DFT results

LaRh2P2 [#129] | r2SCAN, Reuss's bound at 300 K | r2SCAN Reuss-averaged bulk modulus at 300 K 151.1 GPa
Zr6Fe16Si7 [#139] | r2SCAN, Reuss's bound at 300 K | r2SCAN Reuss-averaged bulk modulus at 300 K 138.8 GPa